First-principles data

a rock-salt chromium nitride(110) slab (Fm-3m, No. 225) was studied in r2SCAN, where its γ_surf equals 1.78 J/m^2. AlCuNi2 (I4/mmm, No. 139) was studied in r2SCAN, where its magnetization M equals 0.00 μ_B/atom. Within r2SCAN, Ge5S6 (F-43m, No. 216) is found to have an E_form of -0.30 eV/atom. CaO8ThV2 (I-4m2, No. 119) was studied in r²SCAN+U, where its E_form equals -3.16 eV/atom.